Simulation summary

Q: What does r²SCAN on r²SCAN+rVV10 geometries give for a surface Ge atom (bonded to 3 Ge, and to N of the adsorbate; 0.5 Å below the adsorbate-free surface's top heavy atom; one of 2 alike) beside the adsorbed product of the step Hf(NMe2)3* → Hf(NMe2)2* + NMe2* (earlier: Hf(NMe2)4 dissociates at its bond to NMe2) on bare Ge(100), with buckled dimers (p(2×2)) (coverage 0.78 per nm²) (remark: the product may have lower forms)?
A: The Bader charge on Ge in the ground state is 0.52 e and the Bader charge on core-ionised Ge, counting the hole's positive charge is 0.27 e.